Calculated properties

compound	symmetry	functional	bulk modulus B [GPa]
Zn2SnSiN4	I-4	LDA	186